Measurements on SrZrO3 (Pnma) find a formation enthalpy of -1767.3 kJ/mol, or -3.6634 eV/atom (298 K). At the GGA-PBE level, tetragonal strontium zirconate shows an energy of formation of -3.25 eV per atom.
In the lab, MgGeO3 (phase not stated) shows a formation enthalpy of -1208.3 kJ/mol (298 K). According to PBEsol+D3(BJ), perovskite magnesium metagermanate (Pnma, no. 62) (remark: doubtful: it includes the strain energy of another functional's geometry) has an energy of formation of -2.18 eV per atom.
At the SevenNet-0+D3(BJ) (machine-learned potential) level, As2 Ge3 P4 Si3 (Cm, no. 8) shows an energy of formation of -0.07 eV per atom.
At the LDA level, Ge2 S1 Te1 (Cm, no. 8) (remark: doubtful: it includes the strain energy of another functional's geometry) shows an energy of formation of -0.18 eV per atom.
According to rVV10, Mo1 N4 W3 (Pmn21, no. 31) (remark: doubtful: it includes the strain energy of another functional's geometry) has an energy of formation of -0.12 eV per atom.
According to GGA-PBE, HfZrTi3MoN6 (Cm) (remark: doubtful: it includes the strain energy of another functional's geometry) has an energy of formation of -1.66 eV per atom.
According to GGA-PBE, BaSr2Ti3O9 (P3m1) has an energy of formation of -3.10 eV per atom.
At the GGA-PBE level, HfZrGa (Ima2) (remark: doubtful: it includes the strain energy of another functional's geometry) shows an energy of formation of -0.42 eV per atom.
At the GGA-PBE level, C1 Ge3 Pb2 Si2 (Fmm2, no. 42) (remark: doubtful: it includes the strain energy of another functional's geometry) shows an energy of formation of 0.43 eV per atom.
According to PET-OMat-S (machine-learned potential), an atomically thin sheet of As1 In1 S4 (P2/m, no. 10) (1 layer) (remark: doubtful: it includes the strain energy of another functional's geometry) has an energy of formation of -0.07 eV per atom.
At the GGA-PBE level, lanthanum yttrium oxide (P3m1, no. 156) (remark: doubtful: it includes the strain energy of another functional's geometry) shows an energy of formation of -3.46 eV per atom.
According to PBE+D3, Cd1 O6 Se2 Zn1 (P21/c, no. 14) (remark: doubtful: it includes the strain energy of another functional's geometry) has an energy of formation of -1.07 eV per atom.
According to GGA-PBEsol, Cd2 Mg1 O6 Zn3 (Pmmm, no. 47) has an energy of formation of -1.44 eV per atom.
At the rev-vdW-DF2 level, a sheet of Ge2Sb2Se5 (P-3m1) (1 layer) shows an energy of formation of -0.23 eV per atom.
At the LDA level, Si7C3Ge4 (R3m) (remark: doubtful: it includes the strain energy of another functional's geometry) shows an energy of formation of 0.40 eV per atom.
According to GGA-PBE, Cd1 Cl4 Li2 (Fd-3m, no. 227) has an energy of formation of -1.52 eV per atom.
At the PET-OMat-S (machine-learned potential) level, Pb3C2Ge (C2221) shows an energy of formation of 1.14 eV per atom.
According to SevenNet-0 (machine-learned potential), monoclinic indium tantalate has an energy of formation of -2.39 eV per atom.
According to r²SCAN, Ce3 Hf1 O8 (Pm-3m, no. 221) (remark: doubtful: it includes the strain energy of another functional's geometry) has an energy of formation of -3.74 eV per atom.
Measurements on Cu3 Sn1 (phase not stated) find a formation enthalpy of -8 kcal/mol. According to MS2, Cu3 Sn1 (P63/mmc, no. 194) (remark: doubtful: it includes the strain energy of another functional's geometry) has an energy of formation of -0.05 eV per atom.
According to GGA-PBEsol, O8 Ti1 V2 W1 (Pm, no. 6) has an energy of formation of -2.53 eV per atom.
According to PBE+D3(BJ), an atomically thin sheet of Al1 I2 Pd5 (I4/mmm, no. 139) (1 layer) has an energy of formation of -0.43 eV per atom.
According to PBE+D3(BJ), Mo1 S3 Se1 W1 (Cm, no. 8) has an energy of formation of -0.90 eV per atom.
According to PBE+D3(BJ), chalcopyrite CaGeN2 has an energy of formation of -0.90 eV per atom.